First-principles data

orthorhombic Fe1 V2 W1 [Pmma] by DFT (r2SCAN) → resistivity times mean free path along worst axis 12.3 ×10⁻¹⁶ Ω m², spin polarisation of current -31 %